Simulation summary

With rev-vdW-DF2 on r2SCAN+rVV10 geometries, we obtain for a single Se atom on suspended graphene containing a 21.8° pentagon-heptagon tilt grain boundary (remark: barely checked against measurements) a binding energy at the most stable site (relative to the free atom, positive if bound) of 1.12 eV.
Calculations on one impact of a neutral 25 eV Ar atom on rearranged amorphous Al2O3 with F (incident at 90° to the surface plane, undeflected path 0.41 Å from Al and 1.94 Å from O, respectively 1.6 and 0.8 Å beneath the highest host atom, depth positive below that atom, target temperature 0 K) with r2SCAN molecular dynamics (remark: one trajectory, not a mean; a learned potential made the glass) yield a projectile nearest-neighbour distance after 55.7 fs of 2.65 Å, a projectile nearest-neighbour distance after 80.2 fs of 2.87 Å, a projectile nearest-neighbour distance after 103.1 fs of 2.96 Å, a projectile nearest-neighbour distance after 126.6 fs of 3.21 Å, a projectile nearest-neighbour distance after 174.5 fs of 3.50 Å and a projectile nearest-neighbour distance after 198.5 fs of 3.71 Å.
Calculations on GaSb in F-43m (stretched equally in all directions within (110), thickness unconstrained) with RPBE (remark: not checked against measurements) yield a biaxial σ_ideal (true stress, first peak) of 6.69 GPa and an engineering strain at the ideal biaxial strength of 16 %.
With RPBE on r2SCAN+rVV10 geometries, we obtain for one Y atom on a free-standing 1H-MoSe2 sheet with a MoSe3 vacancy complex cut from the top side, three Se neighbours of the missing Mo being absent (remark: the same calculation in r2SCAN+rVV10 missed its lab check) a binding energy at the most stable site, relative to the free atom (positive = bound) of 5.97 eV, a transition-state energy for penetration relative to the free atom of -5.12 eV, a ΔE_min (ref. adatom on pristine sheet) of -4.58 eV and an energy at the top of the pass-through path measured from the adatom state on the pristine monolayer of -3.72 eV.
With LAK with a full core hole on r2SCAN geometries, we obtain for an O atom (of a hydroxyl; neighbours Zn at 2.08 Å (which has 4 O), In at 2.15 Å (6 O), In at 2.32 Å (6 O); H at 0.999 Å; 1.0 Å from the defect) at interstitial H (charge +1; as a hydroxyl; nearest metals In at 2.5 Å, Zn at 2.5 Å, Zn at 2.8 Å, In at 2.9 Å and In at 3.0 Å) in amorphous multicomponent oxide with In, Ga and Zn cations in a mole ratio of 3:2:1 (remark: such values missed their lab check; a learned potential made the glass) a shift in the O K-edge absorption threshold with respect to the same atom without the defect of 1.78 eV and a centre-of-gravity shift of the O K-edge absorption spectrum with respect to the same atom in the defect-free cell of 1.05 eV.
With rev-vdW-DF2, we obtain for the elementary step CH3CH2CH2* → CH3CHCH2* + H* on the Al/Cu-terminated η2-CuAl(001) surface, with cell axes ordered b < c < a a r(C···H) of the scissile bond in the transition structure of 2.02 Å, a transition-state imaginary-mode wavenumber with immobile slab atoms, sign dropped of 193 cm⁻¹, a net QTAIM charge on the adsorbate in the transition state of -0.81 e and a ZPVE correction to the forward barrier height of -0.14 eV.
Calculations on GaSb (F-43m) with Bi on 3.12% of the Sb sites (5.5×10²⁰ cm⁻³) (periodic array of neutral dopants, at the undoped r2SCAN+rVV10 lattice, no spin-orbit coupling) with LAK on r2SCAN geometries (remark: not checked against measurements) yield a VBM shift upon doping, with host-core alignment of 0.021 eV, a spectral weight retained by the valence band edge of 100 %, a Bi-projected weight of the valence-band edge of 2.6 %, a dopant-induced CB edge shift (host-core reference) of -0.034 eV, an unfolded spectral weight of the conduction band minimum of 99 % and a Bi character of the CBM of 3.2 %.
With r2SCAN + T-matrix and Boltzmann transport, we obtain for Hf on Si's site in beta-Si3N4 in P63/m (charge -2, no free-carrier scattering, 1e20 defects/cm³, averaged over directions) (remark: this method missed its lab check on dopants that give free carriers; this method makes the pure crystal's conductivity far too high) a lattice thermal conductivity at 300 K with defect scattering from the mass difference only of 69.0 W/mK.
Calculations on Be diffusing by the vacancy mechanism in Ti2CN in I41/amd (atomically ordered alloy, impurity substituting for titanium and paired with a vacant titanium site) with PBEsol on r2SCAN geometries (remark: the same calculation in r2SCAN missed its lab check) yield an extrinsic diffusion activation energy (fixed vacancy concentration) of 3.58 eV.
With binary-encounter-Bethe (BEB) theory on G0W0 levels//ωB97X-D3(BJ), we obtain for gaseous Ir(OMe)3 (name: trimethoxoiridium) (remark: not checked against measurements) a total cross section for ionization by electron impact at 70 eV of 21.9 Å², a total cross section for ionization by electron impact at 100 eV of 21.6 Å², a total cross section for ionization by electron impact at 200 eV of 17.6 Å², a total cross section for ionization by electron impact at 500 eV of 10.6 Å² and a total cross section for ionization by electron impact at 1000 eV of 6.50 Å².
With ωB97M-V//ωB97X-D3(BJ), we obtain for the gas-phase silylation Co(acac)2 + SiHCl3 → Co(SiCl3)(acac) + Hacac (Hacac: acetylacetone (enol), acac: acetylacetonate) a transmission coefficient κ (Eckart tunneling, highest TS, 100 °C) of 1, a transmission coefficient κ (Eckart tunneling, highest TS, 200 °C) of 1, a transmission coefficient κ (Eckart tunneling, highest TS, 300 °C) of 1 and a transmission coefficient κ (Eckart tunneling, highest TS, 400 °C) of 1.
With HSE06 on r2SCAN geometries, we obtain for an excess Ge atom in non-crystalline La2O3 (mean of per-cell minimum-energy sites) (remark: not checked against measurements; a learned potential made the glass; this method may prefer other sites) a (2+/4+) level relative to the valence band maximum of 2.35 eV.
Calculations on the Au_Li defect in ferroelectric LiTaO3 in R3c with r2SCAN with HSE06 band edges (remark: spin-orbit coupling matters here, and is left out; less sure for a partly filled d or f shell; an unsure finite-size correction; a charge may not be stable; the host's gap is unsure) yield a (3+/4+) level relative to the valence band maximum of 1.83 eV and a (3+/4+) level's depth below the conduction band minimum of 3.61 eV.
Calculations on N on O's site next to Sn on In's site in bixbyite In2O3 in Ia-3 (charge +1, spin 1/2, on the In site with 6 O at a mean 2.18 Å, about C1 symmetry, nucleus: In with 5 O at 2.13 to 2.33 Å and 1 N at 2.22 Å, 2.22 Å from the atom with the most spin) with DD-PBE0 on HSE06 geometries (remark: the isotropic part lacks core polarization) yield an isotropic part of the ¹¹⁵In hyperfine interaction of -140 MHz and an anisotropic ¹¹⁵In hyperfine interaction constant b (A∥ = a + 2b) of -3.27 MHz.
Calculations on the reaction O-H* + Zr(NEtMe)4 → O-Zr(NEtMe)3* + HNEtMe (first ligand exchange) on hydroxylated (0001) surface of hexagonal La2O3 with 10.0 OH groups per nm² (1.20 nm² slab cell) with transition-state theory on rev-vdW-DF2//r2SCAN+rVV10 (remark: r2SCAN+rVV10 missed its lab check on barriers; crowded by its periodic images) yield a log₁₀ of the first-order rate constant for reaction from the adsorbed state, in s⁻¹, at 100 °C of 11.4, a log₁₀ of the first-order rate constant for reaction from the adsorbed state, in s⁻¹, at 200 °C of 11.7, a log₁₀ of the first-order rate constant for reaction from the adsorbed state, in s⁻¹, at 300 °C of 11.9 and a log₁₀ of the first-order rate constant for reaction from the adsorbed state, in s⁻¹, at 400 °C of 12.0.
Calculations on C_Ge–Ga_Ge in Ge (at the measured lattice, charge -1, atom: C with 3 Ge at 2.07 to 2.08 Å and 1 Ga at 2.09 Å, part of the defect) with r2SCAN ΔSCF (remark: such values missed their lab check; one k-point can split like atoms by about 0.3 eV) yield a C 1s core-level shift with respect to C_Ge in the 0 charge state of -0.56 eV, an initial-state contribution to the C 1s core-level shift relative to substitutional C on the Ge site in charge state 0 of -0.61 eV and a final-state component of the C 1s CLS (vs. C_Ge with q = 0) of 0.05 eV.